{"compound": "C15H15ClN2O3", "space_group": "P-1, triclinic", "method": "r2SCAN+rVV10", "VB1–VB2 splitting [eV]": 0.01}
{"compound": "ZnIn2VO6", "space_group": "P1", "method": "r2SCAN+U", "pressure derivative of the band gap [meV/GPa]": -27.8, "computed band gap volume deformation potential [eV]": 3.37, "computed derivative of the smallest direct gap with respect to ln V [eV]": 2.99, "logarithmic volume derivative of the magnetic moment": 0.37, "hydrostatic bulk modulus [GPa]": 121}
{"compound": "Al9CaMg2", "space_group": "R-3m, rhombohedral", "method": "r2SCAN", "reflectance at a wavelength of 450 nm [%]": 78, "reflectance at a wavelength of 550 nm [%]": 79, "reflectance at a wavelength of 633 nm [%]": 78, "reflectance at a wavelength of 650 nm [%]": 78}
{"compound": "LaSc2Y", "space_group": "Fm-3m, cubic", "method": "r2SCAN", "real part of the dielectric function at 633 nm": -1.6, "ε2 at 633 nm": 12}
{"compound": "LiAg3F4", "space_group": "Pmn21", "method": "r2SCAN", "VB1–VB2 splitting [eV]": 0.00}
{"compound": "LiRu2Sc3", "space_group": "P4/mmm, tetragonal", "method": "r2SCAN", "mean atoms-in-molecules (AIM) charge on Li [e]": 0.83, "mean atoms-in-molecules (AIM) charge on Sc [e]": 1.12, "mean atoms-in-molecules (AIM) charge on Ru [e]": -2.10}
{"compound": "Ti8FeZn3", "space_group": "P4/mmm", "method": "r2SCAN", "3d orbital population per Ti atom (occupied states)": 3.0, "band center ε_3d − EF of occupied Ti states [eV]": -1.44, "3d orbital population per Fe atom (occupied states)": 7.0, "band center ε_3d − EF of occupied Fe states [eV]": -1.85, "3d orbital population per Zn atom (occupied states)": 9.9, "band center ε_3d − EF of occupied Zn states [eV]": -7.35}
{"compound": "TeTi2Zr", "space_group": "Cmcm, orthorhombic", "method": "r2SCAN", "4d orbital population per Zr atom (occupied states)": 3.3, "band center ε_4d − EF of occupied Zr states [eV]": -1.82, "3d orbital population per Ti atom (occupied states)": 3.0, "band center ε_3d − EF of occupied Ti states [eV]": -1.38, "5s orbital population per Te atom (occupied states)": 1.6, "band center ε_5s − EF of occupied Te states [eV]": -13.48}
{"compound": "AuBa8Bi5", "space_group": "I-4, tetragonal", "method": "r2SCAN+rVV10 shifted to the HSE06 gap", "refractive index n (λ → ∞)": 3.40, "ε∞": 11.6, "RI at 589 nm": 4.01, "long-wavelength birefringence": 0.230, "double refraction for 589 nm light": 0.131, "photon energy at which the direct absorption coefficient reaches 1 μm⁻¹ [eV]": 1.17}
{"compound": "CdCl6K2V", "space_group": "Fm-3m, cubic", "method": "r2SCAN+U+rVV10 shifted to the HSE06 gap", "refractive index n (λ → ∞)": 1.73, "ε∞": 2.99, "RI at 589 nm": 1.76, "Abbe number": 39, "photon energy at which the direct absorption coefficient reaches 1 μm⁻¹ [eV]": 5.38, "computed absorption edge offset above Eg [eV]": 2.44}
{"compound": "CeOPbS2", "space_group": "P4/nmm, tetragonal", "method": "r2SCAN", "computed band gap with SOC [eV]": 0.00}
{"compound": "AuGa4Pd2", "space_group": "C2/m, monoclinic", "method": "r2SCAN", "principal EFG component Vzz at the Pd site [×10²¹ V/m²]": -8.34, "Pd quadrupolar asymmetry parameter ηQ": 0.63, "size of the Pd NMR quadrupolar coupling CQ [MHz]": 133, "highest nuclear quadrupole resonance frequency of palladium [MHz]": 37.4}
{"compound": "Ca3N6NbZr2", "space_group": "C2/m, monoclinic", "method": "r2SCAN", "mean atoms-in-molecules (AIM) charge on Ca [e]": 1.40, "mean atoms-in-molecules (AIM) charge on Zr [e]": 2.25, "mean atoms-in-molecules (AIM) charge on Nb [e]": 2.29, "mean atoms-in-molecules (AIM) charge on N [e]": -1.83}
{"compound": "AgGaO5Se", "space_group": "C2/c, monoclinic", "method": "r2SCAN", "VB1–VB2 splitting [eV]": 0.32}
{"compound": "Cu2Mg3Y3Zn", "space_group": "P-62m, hexagonal", "method": "r2SCAN", "G [GPa]": 26.2, "modulus of elasticity in tension [GPa]": 68.8, "Poisson ratio": 0.31, "density [g/cm^3]": 4.51, "hydrostatic bulk modulus [GPa]": 61.3, "universal anisotropic index": 1.5}
{"compound": "C12H19Cl3O2", "space_group": "P21", "method": "r2SCAN+rVV10", "m*_DOS (electrons) [m_e]": 11, "electron effective density of states (Nc) at 300 K [cm⁻³]": 8.8e+20, "gap to the next-higher conduction band [eV]": 0.00, "hole mass [m_e]": 26, "mdh* [m_e]": 17, "effective density of states in the valence band at 300 K [cm⁻³]": 1.7e+21}
{"compound": "HoOs2Si2", "space_group": "I4/mmm", "method": "r2SCAN", "formation energy per atom [eV atom⁻¹]": -0.79}
{"compound": "CrSSe", "space_group": "R3m, rhombohedral", "method": "r2SCAN+rVV10", "lightness in the CIE L*a*b* color space": 64, "CIELAB red-green coordinate a*": -5, "b* value": -10, "CIELAB chroma C*": 11}
{"compound": "AuCu2Sc", "space_group": "Pmmn, orthorhombic", "method": "r2SCAN", "principal EFG component Vzz at the Sc site [×10²¹ V/m²]": 1.20, "Sc quadrupolar asymmetry parameter ηQ": 0.21, "size of the Sc NMR quadrupolar coupling CQ [MHz]": 6.40, "highest nuclear quadrupole resonance frequency of scandium [MHz]": 1.36, "principal EFG component Vzz at the Cu site [×10²¹ V/m²]": 1.32, "Cu quadrupolar asymmetry parameter ηQ": 0.38}
{"compound": "Cl4CsKTl2", "space_group": "P2/m, monoclinic", "method": "r2SCAN+rVV10", "mean atoms-in-molecules (AIM) charge on Cs [e]": 0.84, "mean atoms-in-molecules (AIM) charge on K [e]": 0.86, "mean atoms-in-molecules (AIM) charge on Tl [e]": 0.73, "mean atoms-in-molecules (AIM) charge on Cl [e]": -0.79}
{"compound": "CuPt2Sn", "space_group": "P4/mmm, tetragonal", "method": "r2SCAN", "5d orbital population per Pt atom (occupied states)": 9.1, "band center ε_5d − EF of occupied Pt states [eV]": -3.78, "3d orbital population per Cu atom (occupied states)": 9.8, "band center ε_3d − EF of occupied Cu states [eV]": -2.86, "5s orbital population per Sn atom (occupied states)": 1.4, "band center ε_5s − EF of occupied Sn states [eV]": -8.64}
{"compound": "Rb4Pa3US12", "space_group": "Im-3m", "method": "r2SCAN+rVV10", "5f orbital population per U atom (occupied states)": 2.9, "occupied U 5f band centre relative to the VBM [eV]": -1.04, "3p orbital population per S atom (occupied states)": 4.5, "occupied S 3p band centre relative to the VBM [eV]": -1.99}
{"compound": "CuLa2Pd3Zn4", "space_group": "P-4m2, tetragonal", "method": "r2SCAN", "hyperbolic spectral bandwidth Δ(ħω) [eV]": 0.00, "average interband ε₂ between 800 and 2500 nm": 40}
{"compound": "Br2I3Li2Na3", "space_group": "I4/mmm, tetragonal", "method": "r2SCAN shifted to the HSE06 gap with spin–orbit coupling", "n⊥c (λ = 589 nm)": 1.84, "RI at 589 nm (along c)": 1.83}
{"compound": "Mg5Sn6", "space_group": "C2/m, monoclinic", "system": "Mössbauer signal from 119Sn nuclei", "method": "r2SCAN", "mean IS (vs. CaSnO3 or SnO2) [mm/s]": 2.44}
{"compound": "BiNbSe2", "space_group": "R-3m, rhombohedral", "method": "r2SCAN", "6s orbital population per Bi atom (occupied states)": 1.9, "band center ε_6s − EF of occupied Bi states [eV]": -11.15, "6p orbital population per Bi atom (occupied states)": 2.9, "band center ε_6p − EF of occupied Bi states [eV]": -3.02, "4d orbital population per Nb atom (occupied states)": 4.2, "band center ε_4d − EF of occupied Nb states [eV]": -3.30}
{"compound": "Al2Si4Ta3", "space_group": "C2, monoclinic", "method": "r2SCAN", "compression modulus [GPa]": 177}
{"compound": "Ca3Ni7Sn2", "space_group": "R-3m, rhombohedral", "method": "r2SCAN", "ε2^inter(0.5 eV)": 87, "ε2^inter(0.75 eV)": 54, "ε2^inter(1 eV)": 40, "ε2^inter(1.25 eV)": 27, "ε2^inter(1.5 eV)": 22, "ε2^inter(2 eV)": 14}
{"compound": "Bi3S6Sc", "space_group": "P21/m, monoclinic", "method": "r2SCAN with spin–orbit coupling", "spin splitting ΔEVB [meV]": 0.00, "linear-in-k valence-band spin-splitting parameter [eV Å]": 0.00, "spin-orbit-induced spin splitting in the conduction band [meV]": 0.00, "spin-splitting strength α in the conduction band [eV Å]": 0.00}
{"compound": "Rb2LiYSb2", "space_group": "Ibam", "method": "r2SCAN+rVV10", "electron effective mass along the c axis [m_e]": 0.67, "electron effective mass me* along the a direction [m_e]": 1.7, "electron effective mass me* along the b direction [m_e]": 8.6}
{"compound": "BaCo2N2", "space_group": "I4/mcm", "method": "r2SCAN", "lightness in the CIE L*a*b* color space": 72, "CIELAB red-green coordinate a*": 0.00, "b* value": 1, "CIELAB chroma C*": 1}
{"compound": "AlVZr", "space_group": "Imma, orthorhombic", "method": "r2SCAN", "G [GPa]": 69.7, "modulus of elasticity in tension [GPa]": 173, "Poisson ratio": 0.24, "density [g/cm^3]": 5.23, "hydrostatic bulk modulus [GPa]": 112, "universal anisotropic index": 0.24}